First-principles data

Crystal; Space group; System; Functional; Remark; Result; measured
Pd5Au; Cmmm; (100) facet, thickness t = 7.8 Å; GGA-PBEsol; -; surface energy 1.83 J/m2; -
LaAuGaAl2; Imm2; (100) facet, thickness t = 6.5 Å; HSE; -; work function 3.92 eV; -
Ir4Rh2Co2Al7Ga; Cm; pair in the middle configuration; HISS; doubtful; density of states within about 0.4 eV of the Fermi level 0.251 states/eV per atom; -
MnFeAl; I4mm; (110) facet, thickness t = 9.4 Å; HSE12; doubtful; work function 4.51 eV; -
In2Ga2AlN5; Cm; neutral native Ga interstitial (Ga_i), 30 atoms/cell; HSE; -; "calculated widest gap near the Fermi level 1.072 eV; calculated gap between filled and empty levels 0.000 eV"; -
W2GeSi3; P21/m; -; PET-OMAD-S (machine-learned potential); -; volume 13.8 Å³/atom; -
TiMo2Ga2; P4/mbm; -; MVS; -; density of states within about 0.2 eV of the Fermi level 0.341 states/eV per atom; -
NiAu4Sn10; R-3m; -; SOGGA; doubtful: it includes the strain energy of another functional's geometry; energy of formation -0.18 eV/atom; -
CdZn3S2Te2; Pm; neutral Zn on the S site (Zn_S) (next to 1 Cd and 3 Zn), 32 atoms/cell; DSH; doubtful; "calculated widest gap near the Fermi level 0.636 eV; calculated gap between filled and empty levels 0.636 eV"; -
PaO2; Fm-3m; (110) facet, thickness t = 9.5 Å; r²SCAN; -; "mean distance to the nearest neighbour 2.280 Å; distance between the film's outermost nuclei 7.610 Å; shortest distance between two atoms 2.211 Å"; -
CsAgBr2; -; thin (100)-oriented layer, thickness ≈ 10 Å; GGA-PBEsol; -; "lattice constant a 5.195 Å; lattice constant b 10.13 Å; mean distance to the nearest neighbour 2.872 Å; height between the outermost atoms 8.120 Å"; -
PdAgZnIn; F-43m; (110) facet, thickness t = 9.0 Å; HSE; -; calculated band gap 0.00 eV; -
ZrTiSe2Te2; Pm; 2D form, 1L; vdW-DF2; doubtful; density of states within about 0.2 eV of the Fermi level 0.276 states/eV per atom; -
alpha-GeTe; -; Cd at the Ge position (Cd_Ge), 1-in-16 replacement; DD-RSH-CAM; -; "calculated widest gap near the Fermi level 0.342 eV; calculated gap between filled and empty levels 0.342 eV"; undoped GeTe (R3m): optical gap 0.5 eV
Ag2CrGaF8; Cmmm; (010) facet, thickness t = 11.4 Å; HSE; -; net moment 0.25 μB/atom; -
NbMnCoGa; F-43m; neutral Co-site vacancy (V_Co), 32 atoms/cell; GGA-PBEsol; -; "mean outward shift of the defect site's first shell of neighbours -0.081 Å; largest shift of a host atom 0.124 Å"; -
MgAuF5; P-1; neutral F-site vacancy (V_F) (site 1 of 3), pure-element reservoirs, 28-atom supercell; GGA-PBEsol; -; defect formation energy 3.31 eV; -
Mg2CdZn2Se5; I-4m2; (100) facet, thickness t = 4.1 Å; HSE; -; calculated band gap 3.20 eV; -
Ca4GeS5; I4; (100) surface, 13.3 Å film; r²SCAN; -; calculated band gap 2.49 eV; -
InAl2NAs2; -; thin (11-20)-oriented layer, approximately 8 Å thick, indexed in the unit cell of the ordered structure; GGA-PBEsol; -; "lattice constant a 6.669 Å; lattice constant b 9.367 Å; mean distance to the nearest neighbour 2.176 Å; height between the outermost atoms 6.664 Å"; -
Cu2GeSSe2; Cmc21; (100) surface, 11.5 Å film; GGA-PBEsol; -; ionization energy 4.76 eV; -
LaIrAl; Pnma; (010) facet, thickness t = 8.5 Å; optPBE-vdW; -; calculated band gap 0.00 eV; -
YScPt2; P21/m; Ta substituting for Y, 1 in 8; TM; -; density of states within about 0.4 eV of the Fermi level 0.532 states/eV per atom; -
La2C2N4O; C2/c; Ca at the La position (Ca_La), 1-in-8 replacement; N12; -; substitution energy 3.27 eV; -
YSc4O; Cmcm; -; GGA-PBEsol; doubtful: it relaxed to a cell whose proportions differ from the given one's by over 8%; density of states within about 0.4 eV of the Fermi level 1.114 states/eV per atom; -
B2 PdAl; Pm-3m; Pt at the Pd position (Pt_Pd), 1-in-16 replacement; GGA-PBEsol; -; density of states within about 0.4 eV of the Fermi level 0.337 states/eV per atom; -
PdAl5; I4/mcm; neutral Pd-site vacancy (V_Pd), 48-atom supercell, Al-rich conditions; GGA-PBEsol; -; defect formation energy 1.30 eV; -
Ti4AlN3 MAX phase; -; Fe at the Ti position (Fe_Ti) (6-fold site), doped with 4.17% iron; r²SCAN+rVV10; doubtful: the moment doesn't fit the electron count, so bands are partly filled on this k-mesh; "net spin moment of the cell 4.4 μB; largest spin moment on one atom 3.415 μB"; -
Ag2BrI; P63mc; 2D form, 3L; r²SCAN+D3(BJ); -; cleavage energy 0.26 J/m2; -
Ta2NbP; -; thin (010)-oriented layer, thickness ≈ 14 Å, indices referred to the ordered cell, V substituted for the outermost Nb; HSE03; -; work function 4.55 eV; -
LaPd5Al2; I4/mmm; neutral Al vacancy, 32-atom cell; r²SCAN+D3(BJ)-ATM+SOC; -; density of states within about 0.4 eV of the Fermi level 0.309 states/eV per atom; -
In2Ga2S3Se; Cm; -; DFT-LDA; doubtful: it includes the strain energy of another functional's geometry; energy of formation -0.60 eV/atom; -